Relaxed structures from a DFT study of the aqueous equilibrium [Ce(C4H4O6)(H2O)6]²⁺ ⇌ [Ce(C4H4O6)(OH)(H2O)4]⁺ + H2O + H⁺; ligand, in any protonation state: L-tartrate

They can include metastable forms and fragments. Learned potentials proposed many of the starting structures.

A dissolved species (4 C, 1 Ce, 15 H and 12 O atoms, charge +1, singlet), relaxed in B3LYP-D4 in a continuum of water:
32
pbc="F F F"
Ce 0.868 -1.054 0.378
O -0.647 -0.77 2.198
C -1.796 -0.233 2
O -2.655 -0.033 2.866
C -2.055 0.17 0.529
O -1.036 -0.33 -0.277
C -2.164 1.708 0.421
O -1.083 2.307 1.11
C -2.213 2.072 -1.061
O -1.065 2.55 -1.541
O -3.209 1.915 -1.738
H -3.031 -0.246 0.224
H -3.124 2.02 0.86
O 1.954 -2.22 1.776
O -0.517 -3.204 0.302
O 1.332 0.708 -1.562
O 1.355 1.175 1.39
O 3.397 -0.552 -0.11
O 1.56 -2.392 -1.669
H 2.852 -2.552 1.616
H -1.218 -3.21 -0.37
H 0.844 -2.652 -2.27
H 0.515 1.692 1.299
H 0.567 1.314 -1.549
H 3.461 0.287 -0.594
H -1.22 3.263 1.188
H -0.016 -4.023 0.16
H 2.238 -1.981 -2.231
H 1.297 0.281 -2.433
H -1.17 2.765 -2.489
H 3.951 -0.442 0.678
H 2.03 1.669 0.898

A dissolved species (4 C, 1 Ce, 13 H and 11 O atoms, charge +1, singlet), relaxed in B3LYP-D4 in a continuum of water:
29
pbc="F F F"
Ce -0.664 -0.444 -1.364
O -1.73 1.325 -0.238
C -1.043 2.207 0.403
O -1.512 3.159 1.031
C 0.484 1.979 0.329
O 0.745 0.911 -0.525
C 1.042 1.721 1.74
O 0.361 0.632 2.353
C 2.539 1.414 1.639
O 2.904 0.199 2.025
O 3.348 2.218 1.219
H 0.95 2.908 -0.044
H 0.93 2.636 2.34
O -1.243 -2.833 -2.104
O 1.472 -1.832 -1.25
O -0.423 0.175 -3.358
O -0.78 -1.421 0.957
O -3.168 -0.661 -1.585
H -0.37 -0.739 1.542
H -3.709 -0.249 -0.892
H -1.638 -3.395 -1.418
H 2.085 -1.516 -0.566
H 0.122 0.935 -3.623
H 0.131 0.848 3.269
H 2.107 -0.282 2.338
H 1.361 -2.782 -1.082
H -3.549 -1.54 -1.74
H -0.247 -2.225 1.07
H -0.504 -3.349 -2.465

A dissolved species (4 C, 1 Ce, 13 H and 11 O atoms, charge +1, singlet), relaxed in B3LYP-D4 in a continuum of water:
29
pbc="F F F"
Ce 1.103 1.167 1.081
O 0.986 1.28 -1.265
C 0.069 0.897 -2.075
O 0.13 0.967 -3.306
C -1.195 0.301 -1.426
O -1.111 0.424 -0.008
C -1.347 -1.173 -1.826
O -0.139 -1.85 -1.547
C -2.566 -1.762 -1.113
O -3.69 -1.342 -1.308
O -2.277 -2.753 -0.281
H -2.067 0.855 -1.8
H -1.573 -1.207 -2.904
O 0.031 2.877 1.679
O 2.968 2.698 0.301
O 2.549 0.798 2.565
O -0.337 -0.109 2.735
O 1.599 -1.184 0.411
H 0.156 3.309 2.541
H 0.953 -1.499 -0.271
H 3.266 0.144 2.526
H 0.163 -0.696 3.325
H 3.859 2.488 0.624
H -0.146 -2.739 -1.933
H 3.048 2.78 -0.664
H -1.875 0.909 0.339
H 1.56 -1.825 1.139
H -1.021 -0.667 2.33
H -3.097 -3.088 0.131

A dissolved species (4 C, 1 Ce, 15 H and 12 O atoms, charge +1, singlet), relaxed in B3LYP-D4 in a continuum of water:
32
pbc="F F F"
Ce 0.877 -1.056 0.378
O -0.695 -0.846 2.161
C -1.842 -0.311 1.945
O -2.721 -0.129 2.796
C -2.069 0.116 0.476
O -1.025 -0.36 -0.312
C -2.192 1.654 0.392
O -1.125 2.251 1.102
C -2.228 2.041 -1.084
O -1.082 2.547 -1.54
O -3.212 1.878 -1.778
H -3.033 -0.306 0.14
H -3.161 1.948 0.824
O 1.958 -2.223 1.777
O -0.421 -3.243 0.224
O 1.359 0.819 -1.443
O 1.316 1.137 1.523
O 3.402 -0.509 -0.06
O 1.553 -2.26 -1.752
H 2.866 -2.535 1.634
H -1.087 -3.272 -0.482
H 0.83 -2.526 -2.342
H 0.476 1.644 1.397
H 0.574 1.398 -1.451
H 3.46 0.352 -0.506
H -1.275 3.204 1.197
H 0.114 -4.046 0.11
H 2.199 -1.804 -2.315
H 1.398 0.439 -2.335
H -1.174 2.773 -2.486
H 3.954 -0.43 0.734
H 2.006 1.652 1.077

A dissolved species (4 C, 1 Ce, 15 H and 12 O atoms, charge +1, singlet), relaxed in B3LYP-D4 in a continuum of water:
32
pbc="F F F"
Ce 1.054 -0.922 0.324
O -0.411 -0.757 2.213
C -1.625 -0.373 2.052
O -2.467 -0.248 2.95
C -1.992 -0.056 0.583
O -0.948 -0.449 -0.247
C -2.296 1.452 0.433
O -1.27 2.202 1.055
C -2.45 1.752 -1.056
O -1.392 2.352 -1.602
O -3.443 1.445 -1.684
H -2.919 -0.601 0.332
H -3.27 1.659 0.904
O 2.247 -1.945 1.751
O -0.028 -3.218 0.358
O 1.25 0.896 -1.612
O 1.299 1.38 1.297
O 3.479 -0.202 -0.228
O 1.722 -2.163 -1.791
H 1.863 -2.515 2.437
H -0.757 -3.324 -0.275
H 2.319 -1.681 -2.386
H 1.893 1.938 0.772
H 0.399 1.374 -1.608
H 3.507 0.668 -0.658
H -1.526 3.134 1.121
H 0.565 -3.97 0.198
H 0.986 -2.465 -2.347
H 1.296 0.475 -2.485
H -1.559 2.511 -2.552
H 4.073 -0.136 0.536
H 0.401 1.786 1.215

A dissolved species (4 C, 1 Ce, 13 H and 11 O atoms, charge +1, singlet), relaxed in B3LYP-D4 in a continuum of water:
29
pbc="F F F"
Ce -0.19 0.983 0.201
O -0.904 -1.219 0.543
C -0.207 -2.297 0.414
O -0.66 -3.441 0.485
C 1.284 -2.063 0.115
O 1.672 -0.779 0.6
C 1.591 -2.088 -1.399
O 1.554 -3.411 -1.872
C 0.675 -1.181 -2.24
O 0.415 -0.014 -1.76
O 0.269 -1.598 -3.326
H 1.884 -2.85 0.592
H 2.607 -1.662 -1.503
O 0.01 0.583 2.676
O -2.705 0.818 -0.026
O -1.197 3.033 1.329
O -0.825 2.618 -1.59
O 1.548 2.084 0.461
H 1.808 -0.821 1.561
H 1.122 -3.383 -2.746
H -0.601 -0.09 3.019
H -0.107 1.362 3.244
H -3.227 1.623 0.122
H -3.118 0.125 0.515
H -0.57 3.525 1.884
H -1.964 2.854 1.898
H -1.154 2.228 -2.416
H -1.472 3.298 -1.34
H 2.459 1.763 0.558

A dissolved species (4 C, 1 Ce, 11 H and 10 O atoms, charge +1, singlet), relaxed in B3LYP-D4 in a continuum of water:
26
pbc="F F F"
Ce 0.069 0.868 0.93
O 0.147 1.564 -1.256
C -0.047 0.842 -2.314
O 0.132 1.226 -3.467
C -0.483 -0.599 -2.025
O -1.159 -0.562 -0.769
C 0.721 -1.575 -1.968
O 1.16 -1.859 -3.272
C 1.891 -1.094 -1.09
O 1.592 -0.569 0.051
O 3.04 -1.259 -1.5
H -1.162 -0.948 -2.815
H 0.342 -2.494 -1.477
O 1.36 0.304 3.006
O 0.72 2.728 1.562
O -1.289 -0.788 2.199
O -2.169 1.931 0.91
H -2.94 1.343 0.839
H -2.158 -1.024 1.834
H 1.227 0.881 3.776
H 0.839 3.045 2.473
H 2.135 -1.861 -3.245
H 1.271 -0.606 3.336
H -1.431 -1.453 -0.49
H -2.369 2.55 1.631
H -1.438 -0.591 3.139

A dissolved species (4 C, 1 Ce, 15 H and 12 O atoms, charge +1, singlet), relaxed in B3LYP-D4 in a continuum of water:
32
pbc="F F F"
Ce 0.332 0.718 0.561
O 1.886 -0.966 -0.042
C 1.675 -1.692 -1.083
O 2.382 -2.633 -1.454
C 0.408 -1.293 -1.874
O -0.098 -0.104 -1.35
C -0.637 -2.422 -1.805
O -0.986 -2.807 -0.493
C -1.884 -2.023 -2.606
O -3.033 -2.143 -1.953
O -1.847 -1.642 -3.761
H 0.692 -1.169 -2.934
H -0.219 -3.304 -2.319
O -0.958 -0.819 1.366
O 2.622 1.865 0.551
O 1.647 -0.017 2.657
O 0.369 2.813 -0.925
O 0.116 2.533 2.357
O -2.015 1.725 0.428
H -0.985 -2.043 0.145
H -2.832 -2.489 -1.055
H -0.791 -1.172 2.255
H 3.197 1.548 1.267
H 2.606 2.832 0.642
H 1.979 -0.924 2.562
H 1.114 -0.022 3.469
H -0.337 2.829 -1.592
H 0.278 3.647 -0.435
H -0.752 2.569 2.791
H 0.767 2.491 3.077
H -2.624 1.421 1.119
H -2.072 2.694 0.433

A dissolved species with 12 outer waters (4 C, 1 Ce, 37 H and 23 O atoms, charge +1, singlet), relaxed in B3LYP-D4 in a continuum of water:
65
pbc="F F F"
Ce 0.244 0.15 -0.733
O -0.757 -1.868 0.092
C -0.283 -3.051 -0.055
O -0.827 -4.084 0.364
C 1.047 -3.12 -0.819
O 1.744 -1.896 -0.648
C 0.851 -3.362 -2.33
O 0.438 -4.688 -2.561
C -0.116 -2.367 -2.992
O -0.015 -1.137 -2.639
O -0.909 -2.796 -3.837
H 1.644 -3.954 -0.424
H 1.839 -3.173 -2.791
O 0.857 0.001 1.675
O -2.296 0.378 -0.962
O -0.538 2.26 0.375
O -0.065 1.623 -2.654
O 2.163 1.003 -0.889
H 2.334 -1.994 0.163
H -0.243 -4.644 -3.258
H 0.818 -0.856 2.178
H 0.646 0.711 2.331
H -2.547 1.316 -0.995
H -2.695 0.014 -0.12
H 0.154 2.787 0.845
H -1.221 2.07 1.066
H -0.672 1.371 -3.403
H -0.22 2.576 -2.452
H 2.828 0.824 -0.185
O 0.912 -2.275 3.111
H 0.032 -2.737 3.101
H 1.096 -2.086 4.044
O 3.599 0.402 1.46
H 4.005 1.081 2.02
H 2.65 0.369 1.718
O -0.416 4.142 -1.685
H -1.093 4.77 -1.978
H -0.766 3.707 -0.88
O -2.948 -0.761 1.373
H -2.168 -1.314 1.155
H -2.606 -0.025 1.928
O -1.661 0.895 -4.688
H -2.101 1.648 -5.11
H -2.387 0.369 -4.269
O 3.205 -2.362 1.477
H 3.581 -1.473 1.643
H 2.471 -2.448 2.124
O 0.465 1.992 3.48
H 0.908 2.702 2.962
H 0.952 1.91 4.313
O -2.083 1.621 2.539
H -1.288 1.769 3.1
H -2.769 2.213 2.882
O 1.389 3.821 1.614
H 1.861 3.866 0.739
H 1.045 4.714 1.766
O 2.326 3.77 -0.933
H 2.293 2.787 -1.008
H 1.477 4.062 -1.321
O -1.526 -3.494 2.972
H -2.201 -2.798 2.981
H -1.456 -3.759 2.025
O -3.484 -0.594 -3.287
H -3.125 -0.321 -2.412
H -4.392 -0.256 -3.301

A dissolved species with 12 outer waters (4 C, 1 Ce, 37 H and 23 O atoms, charge +1, singlet), relaxed in B3LYP-D4 in a continuum of water:
65
pbc="F F F"
Ce 0.839 0.425 -1.017
O -0.086 -1.722 -1.312
C 0.541 -2.839 -1.257
O -0.008 -3.95 -1.319
C 2.065 -2.71 -1.115
O 2.355 -1.531 -0.381
C 2.77 -2.62 -2.485
O 2.749 -3.876 -3.12
C 2.193 -1.534 -3.41
O 1.938 -0.393 -2.88
O 2.037 -1.806 -4.605
H 2.46 -3.593 -0.593
H 3.809 -2.308 -2.266
O 0.049 -0.206 1.157
O -1.565 0.563 -1.714
O -0.135 2.45 0.151
O 0.715 2.157 -2.795
O 2.597 1.312 -0.191
H 2.349 -1.767 0.602
H 2.55 -3.705 -4.06
H -0.143 -1.125 1.472
H 0.23 0.346 1.965
H -2.034 1.433 -1.684
H -2.124 -0.035 -1.149
H 0.477 2.768 0.854
H -1.004 2.222 0.58
H 0.214 1.745 -3.54
H 0.203 2.969 -2.544
H 3.432 0.817 -0.155
O -2.562 1.779 1.162
H -2.698 0.83 0.961
H -2.495 1.851 2.14
O -3.091 -0.83 0.03
H -2.826 -1.779 0.095
H -4.029 -0.843 -0.213
O -0.695 4.289 -1.809
H -1.627 4.001 -1.894
H -0.435 3.841 -0.973
O 2.307 -2.402 2.075
H 1.363 -2.659 2.134
H 2.422 -1.711 2.774
O 0.55 1.256 3.348
H -0.328 1.588 3.64
H 1.032 2.02 2.962
O -0.485 -2.688 2.11
H -1.166 -3.057 1.496
H -0.907 -2.65 2.982
O -2.261 -3.465 0.19
H -2.875 -4.208 0.289
H -1.594 -3.74 -0.485
O 2.582 -0.474 4.007
H 1.809 0.129 3.915
H 2.523 -0.832 4.906
O -3.073 2.84 -1.371
H -3.099 2.659 -0.407
H -3.988 2.762 -1.68
O 1.971 3.015 1.813
H 2.409 2.458 1.119
H 2.421 3.872 1.818
O -0.905 0.659 -4.444
H -1.32 0.441 -3.582
H -1.598 1.109 -4.95
O -2.063 2.047 3.897
H -2.539 1.464 4.51
H -2.208 2.943 4.242

A dissolved species with 12 outer waters (4 C, 1 Ce, 39 H and 24 O atoms, charge +1, singlet), relaxed in B3LYP-D4 in a continuum of water:
68
pbc="F F F"
Ce 0.148 -0.888 1.469
O -1.453 -0.427 3.213
C -2.431 0.37 2.989
O -3.221 0.797 3.844
C -2.584 0.788 1.51
O -1.673 0.079 0.729
C -2.391 2.32 1.356
O -1.149 2.691 1.906
C -2.533 2.617 -0.134
O -1.386 2.764 -0.76
O -3.63 2.653 -0.674
H -3.621 0.561 1.205
H -3.226 2.825 1.869
O 1.123 -1.975 2.946
O -1.204 -2.963 1.41
O 0.815 1.087 -0.349
O 0.882 1.092 2.75
O 2.749 -0.673 0.844
O 0.605 -2.045 -0.739
H 1.863 -2.626 3.011
H -1.872 -3.01 0.675
H 0.659 -1.444 -1.513
H 0.243 1.792 2.478
H 0.011 1.642 -0.31
H 2.744 -0.287 -0.046
H -0.795 3.55 1.558
H -0.578 -3.717 1.261
H 1.437 -2.556 -0.696
H 0.769 0.692 -1.247
H -1.43 2.729 -1.775
H 3.167 0.025 1.4
H 1.8 1.409 2.577
O -3.052 -3.052 -0.585
H -2.905 -3.802 -1.181
H -2.858 -2.246 -1.127
O -3.748 1.266 -3.127
H -3.891 1.813 -2.328
H -2.91 1.63 -3.477
O 0.822 -1.239 -5.158
H 1.761 -1.112 -5.367
H 0.693 -2.2 -5.195
O 2.972 -3.344 0.271
H 3.102 -2.395 0.503
H 3.704 -3.587 -0.315
O 3.475 1.655 2.117
H 3.303 2.35 1.435
H 4.134 2.015 2.73
O 0.68 -4.909 0.999
H 1.477 -4.421 0.704
H 0.449 -5.483 0.252
O -1.13 2.316 -3.302
H -0.643 2.95 -3.85
H -0.552 1.519 -3.212
O -2.322 -0.713 -1.77
H -2.925 -0.079 -2.224
H -2.127 -0.323 -0.878
O 3.157 -3.861 3.028
H 3.267 -3.826 2.053
H 3.986 -3.511 3.388
O 0.296 4.823 1.126
H -0.037 5.374 0.402
H 1.063 4.334 0.744
O 2.404 3.243 0.182
H 1.905 2.45 -0.138
H 2.9 3.571 -0.583
O 0.128 -0.116 -2.75
H 0.373 -0.545 -3.605
H -0.791 -0.414 -2.519

A dissolved species with 12 outer waters (4 C, 1 Ce, 39 H and 24 O atoms, charge +1, singlet), relaxed in B3LYP-D4 in a continuum of water:
68
pbc="F F F"
Ce 0.365 -0.231 1.359
O -1.2 0.332 3.072
C -2.342 0.829 2.765
O -3.169 1.276 3.571
C -2.643 0.841 1.25
O -1.644 0.143 0.572
C -2.763 2.301 0.746
O -1.573 2.991 1.037
C -3.106 2.241 -0.741
O -2.081 2.371 -1.553
O -4.258 2.043 -1.109
H -3.627 0.362 1.101
H -3.63 2.761 1.248
O 1.577 -0.863 2.944
O -0.645 -2.464 1.884
O 0.504 1.305 -0.901
O 0.771 2.098 2.082
O 2.841 0.268 0.504
O 0.887 -1.882 -0.529
H 2.541 -1.033 2.837
H -1.256 -2.791 1.172
H 0.073 -2.21 -0.945
H -0.025 2.566 1.735
H -0.423 1.458 -1.17
H 3.046 1.222 0.633
H -1.49 3.848 0.542
H 0.105 -3.1 1.866
H 1.431 -1.468 -1.248
H 0.932 0.8 -1.616
H -2.336 2.256 -2.541
H 3.472 -0.235 1.072
H 1.569 2.521 1.685
O 0.453 -6.303 0.183
H 0.489 -6.382 -0.783
H -0.494 -6.341 0.395
O -4.299 -0.01 -3.101
H -3.592 -0.509 -2.626
H -4.555 0.671 -2.449
O 4.246 -3.935 1.783
H 4.748 -4.207 1
H 3.291 -4.034 1.528
O 1.601 -3.99 1.161
H 1.217 -4.819 0.79
H 1.501 -3.318 0.453
O 1.379 3.909 -1.106
H 1.066 2.97 -1.116
H 1.698 4.086 -2.004
O -2.205 -1.176 -1.706
H -1.442 -1.061 -2.293
H -2.004 -0.612 -0.91
O 4.247 -1.277 2.253
H 4.345 -2.251 2.079
H 5.008 -1.011 2.79
O -2.684 1.979 -4.03
H -3.263 1.184 -3.9
H -1.916 1.665 -4.534
O -2.202 -3.428 -0.122
H -1.703 -4.152 -0.531
H -2.213 -2.706 -0.795
O 3.036 3 0.849
H 3.689 3.584 1.261
H 2.62 3.503 0.109
O -0.907 5.239 -0.269
H -1.454 5.47 -1.034
H -0.085 4.846 -0.65
O 2.45 -0.371 -2.088
H 3.163 -0.657 -2.678
H 2.868 -0.113 -1.23

A dissolved species with 12 outer waters (4 C, 1 Ce, 41 H and 25 O atoms, charge +1, singlet), relaxed in B3LYP-D4 in a continuum of water:
71
pbc="F F F"
Ce 0.556 -0.552 1.765
O -1.097 -0.459 3.489
C -2.267 0.011 3.247
O -3.155 0.193 4.09
C -2.52 0.354 1.761
O -1.436 -0.067 0.995
C -2.749 1.874 1.578
O -1.668 2.568 2.156
C -2.921 2.082 0.075
O -1.869 2.546 -0.554
O -3.973 1.767 -0.474
H -3.448 -0.16 1.452
H -3.704 2.149 2.055
O 1.67 -1.765 3.027
O -0.676 -2.718 1.428
O 0.723 1.525 -0.037
O 0.751 1.633 2.997
O 2.932 0.251 1.205
O 1.318 -1.449 -0.527
H 2.361 -2.406 2.706
H -1.531 -2.478 1.039
H 0.523 -1.245 -1.091
H -0.144 2.016 2.816
H -0.193 1.839 -0.183
H 3.074 1.208 1.249
H -1.505 3.467 1.774
H -0.395 -3.555 0.957
H 2.02 -0.845 -0.819
H 1.05 1.285 -0.917
H -1.966 2.519 -1.6
H 3.737 -0.174 1.586
H 1.364 2.275 2.583
O -1.035 -0.692 -1.598
H -1.336 -0.408 -0.695
H -0.935 0.131 -2.1
O -4.027 0.536 -3.03
H -4.107 0.865 -2.111
H -3.751 -0.398 -2.945
O -2.889 -2.212 -2.824
H -2.639 -2.263 -3.76
H -2.171 -1.676 -2.396
O 2.336 3.022 -2.42
H 3.117 2.526 -2.126
H 1.94 3.355 -1.599
O -0.064 -4.935 0.098
H -0.67 -4.853 -0.676
H 0.839 -4.73 -0.231
O 3.623 -3.426 2.07
H 3.318 -3.63 1.157
H 4.273 -2.699 1.979
O 1.799 3.615 1.292
H 1.538 2.905 0.656
H 2.645 3.967 0.98
O 5.154 -1.058 2.124
H 5.953 -0.906 1.595
H 5.42 -0.874 3.039
O -0.653 4.947 1.391
H 0.263 4.592 1.308
H -0.87 5.287 0.509
O 0.488 1.521 -3.813
H 0.695 0.581 -3.706
H 1.173 2.003 -3.29
O 2.472 -3.938 -0.427
H 3.009 -4.132 -1.211
H 2.084 -3.043 -0.58
O -1.986 2.404 -3.073
H -2.641 1.684 -3.239
H -1.106 2.057 -3.371
O -1.987 -4.72 -1.893
H -2.317 -3.851 -2.222
H -1.817 -5.241 -2.692

A dissolved species with 12 outer waters (4 C, 1 Ce, 41 H and 25 O atoms, charge +1, singlet), relaxed in B3LYP-D4 in a continuum of water:
71
pbc="F F F"
Ce 0.395 -0.209 1.521
O -0.733 -0.025 3.616
C -1.957 0.359 3.673
O -2.609 0.517 4.713
C -2.602 0.627 2.295
O -1.732 0.225 1.284
C -2.965 2.126 2.155
O -1.841 2.911 2.492
C -3.478 2.334 0.731
O -2.585 2.815 -0.106
O -4.622 2.036 0.42
H -3.547 0.056 2.248
H -3.809 2.343 2.831
O 1.911 -1.084 2.698
O -0.71 -2.492 1.748
O -0.035 1.373 -0.603
O 0.719 2.12 2.329
O 2.537 0.77 0.49
O 1.018 -1.655 -0.479
H 2.814 -1.321 2.363
H -1.052 -2.82 0.9
H 0.213 -2.128 -0.819
H -0.211 2.433 2.475
H -0.97 1.629 -0.506
H 2.316 1.457 -0.157
H -1.809 3.789 2.033
H -0.032 -3.149 2.047
H 1.365 -1.144 -1.228
H 0.057 0.971 -1.502
H -2.961 2.935 -1.055
H 3.274 0.249 0.084
H 1.063 2.731 1.642
O -2.97 -0.926 -0.874
H -2.527 -0.454 -0.127
H -2.874 -0.343 -1.659
O 4.362 -2.864 -1.959
H 3.819 -2.829 -2.761
H 3.794 -3.303 -1.284
O 4.645 -0.572 -0.553
H 5.432 -0.073 -0.817
H 4.571 -1.341 -1.178
O -1.217 -2.848 -1.354
H -1.955 -2.187 -1.191
H -1.579 -3.734 -1.209
O 0.147 0.348 -3.116
H 0.27 -0.614 -3.337
H 0.69 0.843 -3.749
O 4.313 -2.065 1.761
H 3.913 -2.841 1.328
H 4.569 -1.489 1.006
O 2.675 -3.813 0.065
H 2.261 -4.62 -0.277
H 2.039 -3.084 -0.129
O -2.567 0.584 -3.199
H -1.58 0.535 -3.269
H -2.911 0.166 -4.002
O 0.206 -2.296 -3.669
H 1.069 -2.722 -3.544
H -0.339 -2.601 -2.906
O -3.332 3.082 -2.546
H -4.291 3.177 -2.66
H -3.111 2.176 -2.89
O 0.953 3.83 0.142
H 1.682 4.202 -0.376
H 0.647 3.029 -0.344
O 1.43 -3.864 2.722
H 1.934 -4.021 1.899
H 1.66 -2.935 2.945
O -1.137 5.241 1.319
H -1.719 5.621 0.644
H -0.397 4.828 0.816
